DFT results

formula	system	functional	remark	log10 of the uptake rate on Ru(0001) over that on HfO2 (150 °C)	log10 of the uptake rate on Ru(0001) over that on HfO2 (250 °C)	log10 of the uptake rate on Ru(0001) over that on HfO2 (350 °C)
clean Ru(0001) compared with amorphous HfO<sub>2</sub> with an OH density of 6.7 nm⁻²	initial uptake of HfCl4 after the inhibitor trimethylamine (100 Pa; a layer with a one-molecule gap in each cell wherever it stays), partial pressure of the precursor: 10 Pa	transition-state theory on r²SCAN+rVV10 (no better than guessing on published processes)	this method missed its lab check on sticking probabilities; first steps on ideal surfaces, not a film's selectivity; one patch of a glass that a learned potential made; this approach missed its lab check on selectivity; uptake on HfO2 may be too high; uptake on Ru(0001) may be too high	0.0	0.0	0.0